DFT results

crystal  system  method  remark  result
bare Co(0001) slab  Cl atom (in ClGa; bonded to Ga) of reacted GaCl3 (split into ClGa (on Co) and 2 × Cl (on Co)), surface coverage 1.19 nm⁻²  r²SCAN+rVV10  other products may be lower  r(Cl-Ga) 2.12 Å; perpendicular height above the outermost heavy atom of the adsorbate-free substrate 4.1 Å
clean GaAs(110) surface  Cl atom (bonded to Ga of the surface) of reacted SiHCl3 (split into Cl2HSi (on As) and Cl (on Ga)), surface coverage 0.74 nm⁻²  r²SCAN+rVV10  other products may be lower  bond length between adsorbate Cl and surface Ga 2.18 Å; perpendicular height above the outermost heavy atom of the adsorbate-free substrate 1.6 Å